First-principles data

Crystal; Space group; Case; Functional; Remark; Result
Y5Hf3N8; #166; neutral N vacancy defect (Vac_{N}) (next to 3 Hf and 3 Y), 32-atom supercell; WC; -; density of states within about 0.4 eV of the Fermi level 0.227 states/eV per atom
Fe3Co2Pd; #123; (101)-oriented surface, slab thickness = 10.4 Å; rMS-RPBEl; -; "density of states within about 0.2 eV of the Fermi level 0.551 states/eV per atom; spin polarisation near the Fermi level -49.18 %; largest spin moment on one atom 3.092 μB"
PdAl2; #225; (110)-oriented surface, slab thickness = 18.7 Å; MEAM (force field); -; surface energy 0.86 J/m2
CaPdIn5; P4/mmm; neutral In vacancy (12-fold site), 28-atom cell, from the pure elements; r²SCAN; -; defect formation energy 0.98 eV
SnGeO4; #47; (100)-oriented surface, slab thickness = 7.6 Å; LDA; -; ionization energy 6.61 eV
CoAg2Cu2; #139; -; r²SCAN; -; volume 13.8 Å³/atom
Sc7SnO12; P1; middle pair; LDA; doubtful: it includes the strain energy of another functional's geometry; interaction energy of the pair (negative for attraction) -0.947 eV
Au3Al2; R-3m; (0001) surface, 10.3 Å film; r²SCAN; -; density of states within about 0.2 eV of the Fermi level 0.273 states/eV per atom
La2CuPd5Al; Cm; -; r²SCAN; -; density of states within about 0.4 eV of the Fermi level 0.436 states/eV per atom
Rb4Hg2O; C2/m; -; r²SCAN; -; density of states within about 0.2 eV of the Fermi level 0.349 states/eV per atom
16H polytype of cadmium(II) iodide; #186; atomically thin sheet, layer number N = 1; LDA; -; electron affinity 4.01 eV
Sr5Al6; #187; Sr-site Ba (Ba_{Sr}) (14-fold site), substituted fraction x = 1/20; PET-OMat-S (machine-learned potential); -; substitution energy 0.13 eV
Ac2O3 (actinium(III) oxide); #164; -; r²SCAN; -; "calculated widest gap near the Fermi level 4.079 eV; calculated gap between filled and empty levels 4.079 eV"
Cs3K2NaP3H3; R3; -; GGA-PBEsol; -; mean electron mass 0.32 m_e
MgHgTe2; Pmn21; (100) surface, 6.9 Å film; r²SCAN; -; surface energy 0.28 J/m2
SrPd2SnAs; #129; neutral Sn vacancy defect (Vac_{Sn}), 30-atom supercell; v2-sregTM; -; density of states within about 0.4 eV of the Fermi level 0.451 states/eV per atom